Compound & Functional & Remark & Static k value \\
\hline
amorphous Ge47As15Te29S9 & r2SCAN meta-GGA & a learned potential made the glass & 27.4 \\
glassy Al–Ba–O–N (39.4 at.% Al, 5.9 at.% Ba, 33.9 at.% O and 20.8 at.% N) & r2SCAN meta-GGA & a learned potential made the glass & 10.5 \\
glassy Si–La–O–N (33.7 at.% Si, 6.9 at.% La, 22.6 at.% O and 36.8 at.% N) & r2SCAN meta-GGA & a learned potential made the glass & 10.2 \\
glassy Ta–Ti–O (23.5 at.% Ta, 5.9 at.% Ti and 70.6 at.% O) & r2SCAN meta-GGA & a learned potential made the glass & 18.3 \\
amorphous La32Zr29Mg21Hf18 oxide & r2SCAN meta-GGA & a learned potential made the glass & 21.4 \\
amorphous Hf78Zr22 oxide & r2SCAN meta-GGA & a learned potential made the glass & 20.9 \\
glassy La–Zr–Hf–O (23 at.% La, 9.7 at.% Zr, 4.5 at.% Hf and 62.8 at.% O) & r2SCAN meta-GGA & a learned potential made the glass & 25.8 \\
glassy Hf–Zr–La–O (27.9 at.% Hf, 4 at.% Zr, 1.7 at.% La and 66.4 at.% O) & r2SCAN meta-GGA & a learned potential made the glass & 21.0 \\
glassy Zr–Hf–Si–O–N (30 at.% Zr, 5.2 at.% Hf, 1.9 at.% Si, 40.9 at.% O and 22 at.% N) & r2SCAN meta-GGA & a learned potential made the glass & 25.7 \\
glassy GeAs4Se5 & r2SCAN meta-GGA & a learned potential made the glass & 10.4 \\
amorphous Al56B25Si19 oxide & r2SCAN meta-GGA & a learned potential made the glass & 6.54 \\
glassy Si–B–O–N (22.5 at.% Si, 17.7 at.% B, 36.5 at.% O and 23.3 at.% N) & r2SCAN meta-GGA & a learned potential made the glass & 4.64 \\